First-principles data

HSE06 ΔSCF on r2SCAN+rVV10 geometries gives a C atom (in a molecule with no bond to the surface; bonded to H, 2 C and Ru; one of 10 alike) of intact adsorbed RuCp2 on amorphous SiO2 bearing 4.1 OH groups per square nanometer (coverage = 0.69/nm2) (remark: its lab check passed, but had no case like this; one small patch, and a learned potential made the glass; the surface is metastable, as it has a lower form) a C 1s binding energy (referenced to the vacuum level of the adsorbate-free surface, calibrated to one measured line) of 290.36 eV.